{"formula": "O-vacancy defect near the SiO2–4H-SiC(11-20) interface", "case": "4.9 Å into the amorphous SiO2 from interface 1, at a site bonded to 2 Si", "xc": "r2SCAN", "remark": "one site in one model; a metastable level in HSE06; not converged with the cell's size; the same calculation in HSE06 missed its lab check", "transition level above valence band of 4H-SiC (+2/+1) [eV]": 1.78}
{"formula": "zinc-blende Si0.5Ge0.5", "sg": "F-43m", "case": "missing silicon atom, an ordered alloy, net spin 2 μB at charge -2 and 1 μB at charge -3", "xc": "HSE06", "remark": "the spin is unsure; such values missed their lab check", "emission width at 0 K (hole capture at charge -3) [eV]": 0.09}
{"formula": "bare Ru(0001) slab", "case": "surface Ru atom (bonded to H and 9 Ru, and to C of the adsorbate; 0.1 Å above the adsorbate-free surface's top heavy atom; one of 2 alike) beside the adsorbed product of the step Me* → CH2* + H* (earlier: Me is adsorbed alone), coverage 0.99 per nm²", "xc": "PBEsol ΔSCF on r2SCAN+rVV10 geometries", "remark": "the product may have lower forms", "core-level Ru 3d5/2 binding energy (from the Fermi level, calibrated to one measured line) [eV]": 279.80, "core-level Ru 3d5/2 binding-energy shift (relative to the substrate's own line) [eV]": -0.20}
{"formula": "unsaturated Ga bond with As_2O back-bonds near the interface of Al2O3 on cation-terminated In0.5Ga0.5As(001)", "case": "0.5 Å into the In0.5Ga0.5As from interface 2, the lower cation-terminated (001) face of In0.5Ga0.5As against Al2O3, total charge 0, reaction: Ga-H + H2O → Ga-OH + H2", "xc": "r2SCAN+rVV10 + transition-state theory with a kT/h prefactor", "remark": "one path at one site in one model; an end point may not be fully relaxed; more than one step, with one saddle converged; not checked against measurements", "log10 of the zero-point-corrected forward rate per second (at 125 °C)": 3.5, "log10 of the zero-point-corrected forward rate per second (at 400 °C)": 7.6}
{"formula": "the reaction Al(CH3)3* + CuCl* → Al(CH3)3Cl* + Cu* on Cu(111)", "xc": "harmonic transition-state theory on rev-vdW-DF2", "remark": "this method missed its lab check on barriers; the path may rise further; a lower minimum than the products' lies just after the saddle; only an estimate, as no saddle converged", "log10 of the backward rate constant in s⁻¹ (300 °C, per site at unit coverages)": 13.1}
{"formula": "gaseous NbEtF4⁺", "case": "doublet, cation of: ethyltetrafluoroniobium", "xc": "ωB97X-D3(BJ)", "zero-point energy [eV]": 1.976}
{"formula": "Mg-Hf co-doped wurtzite AlN with 8.33% Mg and 8.33% Hf on the cation sites", "case": "(0001) film at -1% biaxial strain, one quasi-random Al40Mg4Hf4N48 cell", "xc": "PBEsol", "remark": "not checked against measurements", "static permittivity perpendicular to c (at fixed strain)": 8.73, "static permittivity along c (at fixed strain)": 11.22}
{"formula": "a single Ir adatom at an A step (with a square microfacet), with Ge in every second site of its edge, of Ir(111)", "xc": "r2SCAN+rVV10", "remark": "this method missed its lab check on metal adatoms; the added element's arrangement is assumed; one such structure, met by chance", "adsorption energy from the free atom, once it has entered or rearranged the surface [eV]": -8.204}
{"formula": "thermal ALD of MoSi2 on the Si-terminated (112) face of MoSi2 in its tetragonal structure (MoI4 pulse then Si3H8 pulse)", "case": "doses: 10 Pa for 2 s then 100 Pa for 10 s, with 5 s purges", "xc": "a mean-field microkinetic model on optB88-vdW//rev-vdW-DF2 (worse than guessing on published processes)", "remark": "this model missed its lab check; growth from the precursor alone may be false; some by-products' volatility is assumed; saturation is unsure, as dense layers rebuild the surface; no growth of MoSi2, with solid MoI2 favoured; that may be false, as this functional puts deposition too far uphill; not yet steady", "net Mo growth per cycle (100 °C) [atoms/nm²]": 0.020, "net Si growth per cycle (100 °C) [atoms/nm²]": -0.0078}
{"formula": "O vacancy occupied by two H in amorphous In-Ga oxide with In:Ga = 2:1", "xc": "r2SCAN", "remark": "a learned potential made the glass; not checked against measurements; the RPA puts such levels lower in energy", "standard deviation over sites of the transition level (+2/0) [eV]": 0.14, "standard deviation over sites of the transition level (+2/0, after any downhill hop at each charge) [eV]": 0.17}
{"formula": "tetragonal perovskite BaTiO3", "case": "interstitial phosphorus atom", "xc": "r2SCAN", "remark": "the perfect host is probably unstable at 0 K", "distance from the P atom to its nearest neighbour, O (charge +5) [Å]": 1.52, "distance from the P atom to its nearest neighbour, O (charge +3) [Å]": 1.54, "distance from the P atom to its nearest neighbour, O (charge -1) [Å]": 1.60}
{"formula": "the reaction SiF3I* → SiF2I* + F* on Si-terminated CoSi2(111)", "xc": "rev-vdW-DF2", "remark": "a lower path, on which other bonds change too, may exist", "Si-F distance in the transition state (breaking bond) [Å]": 1.68, "magnitude of the transition state's imaginary frequency (rigid slab) [cm-1]": 127, "net Bader charge on the adsorbate in the transition state [e]": -0.33, "zero-point correction to the forward barrier [eV]": -0.04}
{"formula": "wurtzite AlN", "sg": "P63mc", "case": "Si on N's site, charge 0, spin 1/2, about C1 symmetry, nucleus: N with 4 Al at 1.88 to 1.91 Å, 3.13 Å from the atom with the most spin, mean of 2 alike", "xc": "HSE06", "isotropic ¹⁴N hyperfine coupling a [MHz]": 13.6, "axial ¹⁴N hyperfine coupling b (A∥ = a + 2b) [MHz]": 3.81, "quadrupole coupling eQVzz/h of ¹⁴N [MHz]": 0.27, "field-gradient asymmetry η": 0.36, "net spin on the atom (in its Voronoi cell) [electrons]": 0.073, "net s spin on the atom (in its PAW sphere) [electrons]": 0.005}
{"formula": "bare Mo(110) slab", "case": "surface Mo atom (bonded to 10 Mo, and to F and S of the adsorbate; level with the adsorbate-free surface's top heavy atom; one of 3 alike) beside reacted SF6 (split into S (on Mo) and 6 × F (on Mo)), coverage 0.89 per nm²", "xc": "r2SCAN on r2SCAN+rVV10 geometries", "remark": "other products may be lower", "Bader charge of Mo (ground state) [e]": 0.39, "Bader charge of Mo (with the core hole, counting its charge) [e]": -0.05, "range of the initial-state Mo 3d5/2 shifts over the like atoms (highest less lowest) [eV]": 0.14}
{"formula": "OH-terminated amorphous SiO2 (4.1 OH nm⁻²)", "case": "bis(ethylbenzene)molybdenum adsorbed on a full inhibitor layer of acetic acid (bound by AcOH + OH* → C2H3O2* + H2O; 3.4 per nm²), less one molecule per cell,, 1.45 nm² cell, gas at 10 Pa", "xc": "transition-state theory on optB88-vdW//r2SCAN+rVV10", "remark": "not checked against measurements; a structure isn't fully relaxed; one patch of a glass that a learned potential made; the slab has a lower form; with estimated vibrations", "log10 of the equilibrium fractional coverage by the intact molecule, ignoring reactions (250 °C)": -6.2}
{"formula": "first intermediate in the aqueous oxidation of the Ge-Si bond of Ge(SiH3)F2-SiH3 (a cluster model of SiGe) by HO2⁻", "case": "3 further explicit waters, etchant at 1 mol/L, multistep oxidation; at this point: adduct", "xc": "B3LYP-D4/C-PCM", "Ge-Si distance (bond to the leaving group) [Å]": 2.389, "Ge-O distance (new bond) [Å]": 1.869, "angle between the new bond and the bond to the leaving group [degrees]": 107}
{"formula": "Si", "sg": "Fd-3m", "case": "(311) surface, 18.0 Å slab, with a stepped cut in a cell of 7.69 × 13.33 Å at 73°, on one of the slab's two faces, for the Si atom 0.74 Å below the outermost atom", "xc": "r2SCAN", "Bader charge [e]": -0.38, "shortest Si-Si distance [Å]": 2.27}
{"formula": "the reaction COOH* → CO2* + H* on Al-terminated Al3Ti(110)", "xc": "r2SCAN+rVV10//rev-vdW-DF2", "remark": "not checked against measurements", "reaction energy (each species adsorbed separately) [eV]": -0.34}
{"formula": "the aqueous cleavage of the Si-Si bond of Si(OH)2-Si on an edge of a ten-atom cage cut from silicon and capped with H, as on a (100) face (a cluster model of silicon) by HF", "case": "3 further explicit waters, etchant at 1 mol/L, associative path", "xc": "PBE0-D3(BJ)/SMD//B3LYP-D4", "remark": "this method missed its lab check; the change with temperature is unreliable; the vibrations don't confirm a saddle", "log10 of the Eyring rate per bond in s⁻¹ (80 °C, 1 mol/L of etchant)": 2.2}
{"formula": "hydroxylated m-ZrO2(-111), bridging OH coverage 4.5 nm⁻²", "case": "reaction O-H* + Ru(tmm)(CO)3 → O-Ru(CO)3(tmm·H)* (Ru(tmm)(CO)3 = tricarbonyl(trimethylenemethane)ruthenium) at a full inhibitor layer of acetylacetone (enol) (bound by Hacac + OH* → C5H7O2* + H2O; 3.0 per nm²), less one molecule per cell,, 1.33 nm² cell", "xc": "r2SCAN+rVV10", "remark": "not checked against measurements; the reference layer relaxed to a lower form", "transition-state energy (relative to the separated reactants) [eV]": 0.96, "activation barrier (from the adsorbed state) [eV]": 1.57, "shift of the transition-state energy by the inhibitor (inhibited less uninhibited surface, each at its best site) [eV]": 0.74, "reaction energy (from the separated reactants to the adsorbed products) [eV]": 0.18}
{"formula": "polar orthorhombic (Pca21) Hf0.5Zr0.5O2 with uncompensated vacancies on 4.69% of the O sites", "case": "stress-free, one quasi-random Hf16Zr16O61 cell", "xc": "PBEsol", "remark": "not checked against measurements", "lattice constant a [Å]": 5.238, "lattice constant b [Å]": 5.036, "lattice constant c [Å]": 5.025}
{"formula": "amorphous In-Ga-Zn oxide (In:Ga:Zn = 3:1:1)", "case": "In atom (bonded to 5 O; to 6 O without the defect; 2.41 Å from the defect) at an O vacancy holding one H (charge +1; as H on metal; the missing O was bonded to 2 In and 2 Zn; nearest metals Zn at 2.0 Å, In at 2.1 Å, In at 2.4 Å, Zn at 2.6 Å and Zn at 3.1 Å)", "xc": "HSE06 on r2SCAN geometries", "remark": "such values missed their lab check, which had only other elements; a learned potential made the glass", "quadrupole coupling C_Q of ¹¹⁵In [MHz]": 312}
{"formula": "ZrSi2", "sg": "Cmcm", "case": "missing zirconium atom", "xc": "PBEsol + dilute-defect thermodynamics with r2SCAN vibrations", "remark": "the same calculation in r2SCAN missed its lab check on diffusion in compounds", "log10 of the equilibrium concentration per lattice site at 400 °C (stoichiometric crystal)": -9.5, "log10 of the equilibrium concentration per lattice site at 400 °C (0.2 at.% excess Si)": -3.1, "log10 of the equilibrium concentration per lattice site at 400 °C (0.2 at.% excess Zr)": -23.3}
{"formula": "a shorted capacitor of polar (Pca21) Hf0.5Zr0.5O2 (001) between Ir(111) electrodes", "case": "8 cation planes thick, ordered alloy, fcc Ir strained to fit the film, abrupt single-domain model, polarization counted from cubic fluorite", "xc": "r2SCAN+rVV10", "remark": "not checked against measurements", "mean out-of-plane polar cation-anion offset in the bulk [Å]": 0.29}
{"formula": "GeH4 adsorbed on the fluorinated m-HfO2(-111) surface with a surface F density of 18.3 nm⁻²", "case": "coverage 0.76 per nm², intact", "xc": "r2SCAN+rVV10", "remark": "not checked against measurements; the surface is metastable, as it has a lower form", "adsorption energy (negative if bound) [eV]": -0.32}
{"formula": "reaction (Cp)* → cyclo[CCHCHCHCH]* + H* on Al-terminated γ-TiAl(110)", "xc": "r2SCAN+rVV10//rev-vdW-DF2", "remark": "not checked against measurements; the slab's lower magnetic state isn't used", "reaction energy (each species adsorbed separately) [eV]": -0.07}
{"formula": "short-circuited IrAl(001)/Al0.67Sc0.33N(0001)/IrAl(001) capacitor with a wurtzite film and Al-terminated electrodes", "case": "8 cation planes thick, ordered alloy with zigzag chains of the rarer cation, CsCl-type IrAl strained to fit the film, abrupt single-domain model", "xc": "RPBE on r2SCAN+rVV10 geometries", "remark": "the same calculation in r2SCAN+rVV10 missed its lab check; the electrode is strained by up to 5.7%; a band edge may be pinned at the Fermi level; includes any change in the interface's bonding", "change in the electron barrier on polarization switching (pointing away from the electrode minus toward it) [eV]": -1.14}
{"formula": "4H-SiC", "sg": "P6_3mc", "case": "substitutional vanadium on the carbon site, 4H polytype, quasi-cubic (k) C site, neutral, 3 unpaired electrons, V relaxed off the site, like an interstitial beside a vacancy, 1e20 defects/cm³, averaged over directions", "xc": "r2SCAN + T-matrix and Boltzmann transport", "remark": "this method missed its lab check; leaves out scattering by the defect's spin or reorientation", "lattice thermal conductivity at 300 K (free paths limited by boundaries to 20 nm) [W/(m K)]": 21.0, "lattice thermal conductivity at 300 K (free paths limited by boundaries to 100 nm) [W/(m K)]": 39.7, "lattice thermal conductivity at 300 K (free paths limited by boundaries to 1000 nm) [W/(m K)]": 72.7}
{"formula": "(0001)-oriented α-Al2O3 with a hydroxylated surface, 15.3 bridge-bonded OH per nm²", "case": "reaction O-H* + (O)2MoF4* → (O)3MoF3* + HF (later ligand exchange; following O-H* + MoF6 → O-MoF5* + HF and then O-H* + O-MoF5* → (O)2MoF4* + HF; the grafted Mo is bonded to two O and one OH of the surface), 1.37 nm² cell", "xc": "r2SCAN+rVV10", "H-F distance at the transition state (a bond that the reaction forms) [Å]": 1.17, "O-H distance at the transition state (a bond that the reaction breaks) [Å]": 1.18, "Mo-F distance at the transition state (a bond that the reaction breaks) [Å]": 2.62, "lower bound on the transition state's imaginary frequency [cm-1]": 317}
{"formula": "atomic S adsorbed on hydroxylated anatase TiO2(001), with 4.7 terminal OH per nm²", "case": "coverage 0.78 per nm²", "xc": "r2SCAN+rVV10", "remark": "the real surface's reconstruction is left out", "deformation energy of the surface [eV]": 0.82, "interaction energy of the deformed adsorbate and surface [eV]": -2.37, "nonlocal dispersion term of the adsorption energy [eV]": -0.15, "zero-point energy change on adsorption [eV]": 0.05, "highest harmonic wavenumber of the adsorbate [cm-1]": 844}
{"formula": "amorphous In-Ga-Zn oxide (In:Ga:Zn = 4:2:3)", "case": "O atom (bonded to 1 In, 1 Ga and 1 Zn; 3.48 Å from the defect) at an O vacancy holding one H (charge +1; as H on metal; the missing O was bonded to 2 In and 2 Zn; nearest metals In at 2.0 Å, Zn at 2.2 Å, In at 2.3 Å, Zn at 2.6 Å and In at 3.4 Å)", "xc": "LAK on r2SCAN geometries", "remark": "such values missed their lab check; a learned potential made the glass", "quadrupole coupling C_Q of ¹⁷O [MHz]": 4.54}
{"formula": "amorphous InGaZnO_x (In/Ga/Zn molar ratio 4/1/1)", "case": "In atom (bonded to 6 O; 3.61 Å from the defect) at an O vacancy holding two H (charge +2; as one H on metal and a hydroxyl; the missing O was bonded to 4 In; nearest metals In at 2.1 Å, In at 2.2 Å, In at 2.3 Å, In at 2.7 Å and In at 3.6 Å)", "xc": "LAK on r2SCAN geometries", "remark": "such values missed their lab check, which had only other elements; a learned potential made the glass; includes a lasting rearrangement of the glass", "quadrupole coupling C_Q of ¹¹⁵In [MHz]": 179}